DFT results

* Cu (Fm-3m, cubic), ordered alloy with Pt substituting for 1 of 16 Cu atoms, neutral Cu15Pt cell of space group Im-3m, uniaxial tension along [110], other stress components relaxed: RPBE true tensile stress (at 10% tensile strain) 4.17 GPa
* W (Im-3m, cubic), ordered alloy with Nb substituting for 1 of 16 W atoms, charge-neutral W15Nb cell with Pm-3m symmetry, uniaxial tensile loading along [100], all other stress components relaxed to zero: r2SCAN true tensile stress (at 15% tensile strain) 32.5 GPa, true tensile stress (at 17.5% tensile strain) 32.6 GPa, true tensile stress (at 18.8% tensile strain) 32.1 GPa, true tensile stress (at 20% tensile strain) 31.1 GPa
* Ru (P6_3/mmc, hexagonal), ordered alloy with Cd substituting for 1 of 16 Ru atoms, charge-neutral Ru15Cd cell with P-6m2 symmetry, under [0001] uniaxial tensile stress, remaining stresses zero: RPBE true tensile stress (at 15% tensile strain) 26.8 GPa, true tensile stress (at 17.5% tensile strain) 26.3 GPa
* ZrN (Fm-3m, cubic), under [211] uniaxial tensile stress: r2SCAN true tensile stress (at 1% tensile strain) 3.54 GPa, true tensile stress (at 2.5% tensile strain) 8.72 GPa, true tensile stress (at 5% tensile strain) 16.8 GPa, true tensile stress (at 7.5% tensile strain) 23.8 GPa, true tensile stress (at 10% tensile strain) 29.4 GPa, true tensile stress (at 12.5% tensile strain) 33.0 GPa
* SiC (F-43m, cubic), under [221] uniaxial tensile stress: RPBE true tensile stress (at 15% tensile strain) 44.0 GPa, true tensile stress (at 16.2% tensile strain) 44.3 GPa, true tensile stress (at 17.5% tensile strain) 44.0 GPa, true tensile stress (at 20% tensile strain) 40.1 GPa